Q: What does PBE+D3 give for cubic LiBaCl3 (Pm-3m)?
A: The shear modulus (Hill average) is 20.42 GPa, the Young's modulus (Hill average) is 51.14 GPa, the elastic constant C11 is 62.36 GPa, the elastic constant C12 is 20.41 GPa and the elastic constant C44 is 20.06 GPa.

Task: estimate the MACE-MPA-0 (machine-learned potential) result for rhombohedral ordered Si0.5Ge0.5 (R-3m) (remark: doubtful: it includes the strain energy of another functional's geometry).
Answer: formation energy 0.4 eV/atom

Task: estimate the r2SCAN meta-GGA result for orthorhombic AgCu3O2 (Cmce) (+2% biaxial strain in (001), no Poisson relaxation) (remark: doubtful).
Answer: energy relative to the unstrained cell 5.952 meV/atom

Q: What does DFT (PBEsol) give for tetragonal Ba2Ca3As2O2 (I4/mmm)?
A: The formation energy is -1.8 eV/atom.